rev-vdW-DF2//r2SCAN+rVV10 run on a-Si3N4 with an areal density of 4.3 per nm² for NH2 and 4.3 per nm² for NH, reaction N-H* + Ru(EtCp)2 → N-Ru(EtCp)* + EtCpH (Ru(EtCp)2 = bis(ethylcyclopentadienyl)ruthenium) at a full inhibitor layer of benzoic acid (bound by PhCOOH + NH2* → C7H5O2* + NH3; 4.3 per nm²), 1.16 nm² cell (remark: not checked against measurements; from a constrained structure, not a true saddle; its edge-sharing tetrahedra may be unusually reactive; one patch of a glass that a learned potential made; the slab has a lower form) finished: transition-state level, with the zero of energy at the separated reactants = 9.40 eV, transition-state energy relative to the adsorbed state = 10.04 eV, increase in TS energy caused by the inhibitor, relative to the uninhibited surface, each at its best site = 7.78 eV
ωB97M-V/C-PCM//B3LYP-D4 run on Al–O bond cleavage by HF in the aluminum silicate cluster model Al(OH)2(H2O)-OSi(OH)3 in aqueous solution, 3 further explicit waters, etchant at 1 mol/L, a path on which the metal first binds the new group (remark: this method missed its lab check; the change with temperature is unreliable; the metal has fewer neighbors than in many solids, so may react far more easily than its film; the metal may hold too few waters; ωB97M-V's barriers on metals are below measured ones; forms with a further bridge, which can be much lower, were left out) finished: log10 k (Eyring, per bond, k in s⁻¹, 80 °C, 1 M etchant) = 6.1
r2SCAN-D4//ωB97X-D3(BJ) run on dissociative attachment process e + SiH2FCl → H + SiHFCl⁻ in the gas phase (remark: not checked against measurements) finished: thermochemical threshold E_th(0 K) = 1.92 eV
r2SCAN+rVV10 run on hydroxylated m-ZrO2(-111) with 4.5 × 10¹⁴ bridging OH/cm², reaction O-H* + MoO2Cl2 → O-MoO2Cl* + HCl at a full inhibitor layer of bis(dimethylamino)dimethylsilane (bound by SiMe2(NMe2)2 + H* → SiC4H12N* + C2H7N; 2.3 per nm²), less one molecule per cell,, 1.33 nm² cell (remark: not checked against measurements; from a constrained structure, not a true saddle; the true top may be higher) finished: transition-state level, with the zero of energy at the separated reactants = -2.19 eV, transition-state energy relative to the adsorbed state = 0.63 eV, increase in TS energy caused by the inhibitor, relative to the uninhibited surface, each at its best site = -0.02 eV
r2SCAN meta-GGA run on a-In-Zn-O (cation ratio In:Zn = 1:5), In atom (with a share of the trapped electrons; neighbours O at 2.09, 2.19 and 2.22 Å; nearest metal Zn at 2.75 Å; 2.31 Å from the defect) at interstitial H (charge -1; as a hydroxyl; nearest metals In at 2.3 Å, Zn at 2.4 Å, Zn at 2.5 Å, Zn at 2.5 Å and Zn at 2.6 Å) (remark: not checked against measurements; a learned potential made the glass; metals trap two of the electrons, and in HSE06 such forms are almost never as stable as charge +1; without the cell's charged background, about 0.2 eV higher per unit of positive charge; with the core hole its sign may differ) finished: initial-state indium 1s core-electron binding energy minus its mean value in the film without defects = 0.27 eV, defect-induced initial-state shift in the In 1s binding energy of the same atom = 0.06 eV
DD-PBE0 on HSE06 geometries run on α-Al2O3 (R-3c), Ge on Al's site, charge 0, spin 1/2, about C3 symmetry, nucleus: Ge with 6 O at 1.97 to 2.12 Å, part of the defect and with the most spin (remark: this charge is never the stable one) finished: C_Q(⁷³Ge) = -13.5 MHz, N↑ − N↓ in the atom's Voronoi cell = 0.395 electrons
r2SCAN-D4//ωB97X-D3(BJ) run on gas-phase dissociative ionization e⁻ + InCl3(thf) → InCl2(thf)⁺ + Cl + 2 e⁻, thf: tetrahydrofuran (remark: not checked against measurements) finished: thermochemical threshold E_th(0 K) = 10.75 eV
r2SCAN meta-GGA run on amorphous InGaZnO4 of low density (4.75 g/cm³), O atom (bonded to 3 In and 1 Zn; 2.72 Å from the defect) at an O vacancy (charge 0; the missing O was bonded to 1 In, 2 Ga and 1 Zn; nearest metals Ga at 1.6 Å, In at 2.1 Å, Ga at 2.2 Å, Zn at 2.5 Å and Ga at 2.9 Å) (remark: not checked against measurements; a learned potential made the glass; with the core hole its sign may differ) finished: initial-state oxygen 1s core-electron binding energy minus its mean value in the film without defects = 0.14 eV, defect-induced initial-state shift in the O 1s binding energy of the same atom = 0.04 eV
rev-vdW-DF2 run on bare Cu(111), ordered monolayer of the phosphonic acid C12H27O3P (R-PO(OH)2 → RPO3* + H2, R = dodecyl), 3.64 molecules per nm², 1 per cell (remark: this kind of calculation missed its lab check) finished: ML thickness (top atom of uncoated substrate to top atom of film, leaving out H) = 12.7 angstrom
optB88-vdW//rev-vdW-DF2 run on the reaction Ru(C2H5)Cp(CO)2* + O* → Ru(CH3CH)Cp(CO)2* + OH* on Ru(10-15) (remark: the same calculation in rev-vdW-DF2 missed its lab check) finished: activation energy relative to the separately adsorbed reactants = 2.43 eV
r2SCAN+rVV10//rev-vdW-DF2 run on Cu(hfac)2 adsorbed on Al-terminated θ-CuAl2(001) precovered with 2.7 C2H5 per nm², 1.83 nm² cell, hfac: hexafluoroacetylacetonate (remark: the same calculation in rev-vdW-DF2 missed its lab check on clean surfaces; the surface itself rearranges; it may split as it lands) finished: adsorption energy (negative values indicate binding) = -6.29 eV
DD-PBE0 + transition-state theory with r2SCAN prefactors run on interstitial H in amorphous In-Zn oxide (In:Zn = 1:3), 153-atom sample no. 3 (remark: a learned potential made the glass; the activation energy is too high, to judge by measurements) finished: activation energy for defect diffusion (charge +1, 100–400 °C) = 1.48 eV, log10 D_0 (cm²/s), q = +1, 100–400 °C = -1.0
PBE0-D3(BJ) run on gas-phase reaction Nb(NtBu)Cl3 → Nb(NtBu)Cl2 + Cl finished: R(Nb-Cl_LG) in the reactant, LG = leaving group = 2.295 angstrom, cumulative Wiberg-Mayer bond order of the leaving ligand to the remaining fragment = 0.92, relaxed force constant of the dissociating bond = 246 N/m, net charge on the dissociating ligand in the undissociated reactant from Bader analysis = -0.58 e, vertical bond dissociation energy, electronic energy only = 470 kJ mol⁻¹
RPBE-D3//r2SCAN+rVV10 run on SiF2 on the Si(100)-(2×1):H surface, one H on every dimer atom, coverage 0.85 per nm², reacted: its Si on 2 Si, inserted into a surface bond, and in the surface 1 Si-Si bond opened (remark: not checked against measurements; other products may be lower) finished: energy change on reactive adsorption of the gas-phase molecule (negative if exothermic) = -1.61 eV
r2SCAN meta-GGA run on vacant O site near the interface of SiO2 on both polar faces of GaN, 5.8 Å into the amorphous SiO2 from interface 1, the Ga face, (0001), of GaN against SiO2, at a site bonded to 2 Si, Fermi level at the VBM of GaN, against O2 molecules (remark: one site in one model; includes a wider rearrangement of the stack; not converged with the cell's size; not checked against measurements) finished: E_form(q = +1) = 5.00 eV
rev-vdW-DF2 run on the reaction Ru(Me-amd)2(CO)2(g) + 2 [Al(CH3)2Cl]2(g) → RuAl2(s) + 2 Al(CH3)Cl2(g) + 2 CH3CHNCH3(g) + CH2NH(g) + HCN(g) + 2 CO(g) + 6 CH3(g), Me-amd: N,N'-dimethylacetamidinate (remark: this method missed its lab check, putting depositions too far uphill) finished: ΔE_elec of reaction = 16.51 eV, ΔG at 200 °C with each gas at 1 bar = 7.65 eV, ΔG at 300 °C with each gas at 1 bar = 6.03 eV, ΔG at 400 °C with each gas at 1 bar = 4.43 eV
B2GP-PLYP-D3(BJ)//ωB97X-D3(BJ) run on CH3CF3 → CF3CH2 + H (gas phase), parent molecule: 1,1,1-trifluoroethane (remark: not checked against measurements) finished: ΔE_diss(0 K) = 4.41 eV
B2GP-PLYP-D3(BJ)//ωB97X-D3(BJ) run on gas-phase dissociative electron attachment e⁻ + Si(vinyl)3 → Si(vinyl)2 + C2H3⁻ (remark: not checked against measurements) finished: thermochemical threshold E_th(0 K) = 2.35 eV
CCSD(T)//ωB97X-D3(BJ) run on gas-phase dissociative ionization e⁻ + nBuOH → nBu + OH⁺ + 2 e⁻, parent molecule: 1-butanol finished: thermochemical threshold E_th(0 K) = 16.89 eV
r2SCAN on r2SCAN+rVV10 geometries run on clean Mo(110), C atom (in C2H5Zn; bonded to 3 H and C) of the adsorbed product of the step ZnEt2 → ZnEt* + Et*, coverage 0.89 per nm² (remark: the product may have lower forms; a charge-transfer final state, so the main line may lie higher) finished: Bader charge on C in the core-hole state, including the charge of the hole = -1.10 e, Bader electrons gained by the adsorbate upon core-hole creation (overestimates the charge transfer) = 0.56
ωB97M-V//ωB97X-D3(BJ) run on gas-phase dissociation MgMe(NH2) → MgMe + NH2 (remark: not checked against measurements) finished: ΔE_diss(0 K) = 3.67 eV
r2SCAN with semicore states run on a-InGaZnO (In:Ga:Zn = 1:3:6), O atom (bonded to 1 Ga and 3 Zn at 1.86 to 2.23 Å), defect-free, quenched sample 1 (remark: such values missed their lab check; a learned potential made the glass) finished: ¹⁷O quadrupole coupling constant (C_Q) = -3.17 MHz
DFT-LDA run on anatase TiO2 with 2 In for Ti and 2 Ta for Ti in 8 formula units, lowest arrangement found, stress-free, space group P-1, the ideal anatase cell's axes a ≤ b, single domain at 0 K and fixed strain (remark: the same calculation in r2SCAN+rVV10 missed its lab check) finished: dielectric constant along b between fields of ±1 MV/cm = 42.5, induced dielectric polarization P_ind (E ∥ b, 1 MV/cm) = 3.67 μC/cm², stored energy density ∫E dP from 0 to 1 MV/cm along b = 1.81 J/cm³
r2SCAN+rVV10 run on SiH3(NEt2) adsorbed on bare NiSi(010), in the setting Pnma, whose b is the shortest axis, coverage 0.89 per nm², intact (remark: not checked against measurements; the thin slab distorts; the surface is metastable, as it has a lower form) finished: E_ads (negative for stable adsorption) = -2.35 eV
rev-vdW-DF2//r2SCAN+rVV10 run on clean W(110), reaction [C3H7O]* + Mo(CO)6 → [C3H7O]Mo(CO)5* + CO at a full inhibitor layer of isopropanol (bound by iPrOH → C3H7O* + ½ H2; 4.0 per nm²), 1.48 nm² cell (remark: not checked against measurements; from a constrained structure, not a true saddle; the top may be a constrained point on the way into the layer) finished: transition-state level, with the zero of energy at the separated reactants = 1.70 eV
PBEsol + Landauer transport run on interstitial O at the Σ5(210)[001] STGB in CsCl-type NiAl, 2.73 solute atoms per nm² (remark: the same calculation in r2SCAN missed its lab check on pure metals' clean boundaries; may not be converged) finished: excess specific resistance relative to the clean boundary = 0.112 fΩ m², RA = 0.895 fΩ m², average electron reflection coefficient = 47.8 %, G/A (Landauer) = 0.5339 ×10¹⁵ S/m²
LAK on r2SCAN geometries run on amorphous In-Ga-Zn oxide (In:Ga:Zn = 1:1:4), O atom (bonded to 4 Zn; 3.76 Å from the defect) at interstitial H (charge +1; as a hydroxyl; nearest metals Zn at 2.5 Å, Zn at 2.5 Å, Zn at 2.6 Å, Zn at 2.7 Å and Ga at 3.2 Å) (remark: such values missed their lab check; a learned potential made the glass) finished: ¹⁷O quadrupole coupling constant (C_Q) = 1.95 MHz
r2SCAN meta-GGA run on A-type lanthanum(III) oxide, point defect H_i, net spin 0 μB at charge +1 and 1 μB at charge 0 (remark: one charge is never the lowest (negative U); from an extrapolated curve; such values missed their lab check) finished: E_rel (q = 0, from the q = +1 geometry) = 0.68 eV, S (q = 0, from the q = +1 geometry) = 20
ωB97X-D3(BJ) run on the transition state of the gas-phase oxygen transfer WO2Cl2 + CO → WOCl2 + CO2, singlet path finished: magnitude of ν_imag = 497 cm^-1, internuclear distance R(W–C) of the additional bond between the two reactant fragments = 2.08 angstrom, W–C Mayer BO (additional inter-reactant bond) = 0.78, total Hirshfeld charge of the reactant 1 fragment = -0.02 e
r2SCAN meta-GGA run on a-InGaZnO (In:Ga:Zn = 2:1:1), In atom (bonded to 6 O; 3.94 Å from the defect) at an O vacancy holding two H (charge 0; as two H on metals; the missing O was bonded to 4 In; nearest metals In at 1.9 Å, In at 2.4 Å, In at 2.6 Å, In at 3.5 Å and In at 3.6 Å) (remark: such values missed their lab check, which had only other elements; a learned potential made the glass; includes a lasting rearrangement of the glass) finished: nuclear quadrupole interaction constant C_Q(¹¹⁵In) = -155 MHz, asymmetry parameter η of the electric field gradient tensor = 0.44
HSE06 ΔSCF on r2SCAN geometries run on In2O3 with an amorphous structure, O atom (of a hydroxyl; neighbours In at 2.19 Å (which has 5 O), In at 2.24 Å (7 O), In at 2.28 Å (6 O); H at 1.004 Å; 1.0 Å from the defect) at interstitial H (charge -1; as a hydroxyl; nearest metals In at 2.4 Å, In at 2.5 Å, In at 2.6 Å, In at 2.8 Å and In at 3.1 Å) (remark: a learned potential made the glass; the structure isn't a minimum in HSE06; metals trap two of the electrons, and in HSE06 such forms are almost never as stable as charge +1; includes a lasting rearrangement of the glass; without the cell's charged background, about 0.2 eV higher per unit of positive charge) finished: O 1s core-level shift (CLS) from the mean O binding energy in the pristine film = 1.23 eV
PBE0-D3(BJ)/SMD//B3LYP-D4 run on Si–N bond cleavage in Si(NH2)3-NHBH2 (a cluster model of SiBN) by HF together with H3O⁺ in aqueous solution, 3 further explicit waters, etchant at 1 mol/L, its parts already together, associative path (remark: this method missed its lab check) finished: Gibbs energy change ΔG for forming the prereaction complex from the separated reactants at 25 °C = -33.9 kJ mol⁻¹, ΔG of TS1 for Si-O bond formation at 25 °C with respect to the separate reactants = -21.8 kJ mol⁻¹, ΔG of the first intermediate (adduct) vs. separated reactants at 25 °C = -46.0 kJ mol⁻¹, ΔG of the second intermediate vs. separated reactants (adduct, 25 °C) = -95.1 kJ mol⁻¹, Gibbs free energy of TS3 (2 H transfers) relative to the separated reactants at 25 °C = -77.4 kJ mol⁻¹, Gibbs free energy change for forming the third intermediate (adduct) from the isolated reactants at 25 °C = -93.2 kJ mol⁻¹